Calculated properties

| Compound | Symmetry | System | Method | Result |
|---|---|---|---|---|
| monoclinic FeNiP$_2$I$_2$ | Pm | under an applied pressure of 6 GPa | LDA | density of states within about 0.2 eV of the Fermi level 0.535 states/eV per atom |
| tetragonal TaPtAl$_2$ | I4/mmm | - | PBE+SOC | density of states within about 0.2 eV of the Fermi level 0.608 states/eV per atom; mean Fermi velocity 3.111 10⁵ m/s |